First-principles data

| Compound | Case | Method | Remark | lg(k/s⁻¹) per bond from Eyring theory at 80 °C and c(etchant) = 1 mol/L |
|---|---|---|---|---|
| the aqueous cleavage of the Si-O bond of Si(OSiH3)2(OCH3)-OSiH3 (a cluster model of SiO2) by HF | 3 further explicit waters, etchant at 1 mol/L, associative path | LC-ωPBE-D3(BJ)/SMD//B3LYP-D4 | this method missed its lab check; the change with temperature is unreliable | 0.9 |